DFT results

| compound | system | method | remark | shift of the conduction band edge on doping (aligned at the host's cores) [eV] | spectral weight kept by the conduction band edge [%] | share of the conduction band edge on N [%] | spin splitting of the conduction band edge (minority minus majority) [eV] |
|---|---|---|---|---|---|---|---|
| 2H-WSe2 (P63/mmc) with N on 1.56% of the Se sites (5.0×10²⁰ cm⁻³) | bulk layered crystal, periodic array of neutral dopants, at the undoped r2SCAN+rVV10 lattice, no spin-orbit coupling | LAK on r2SCAN+rVV10 geometries | not checked against measurements; its carriers are neither clearly free nor bound | 0.053 | 94 | 0.3 | 0.020 |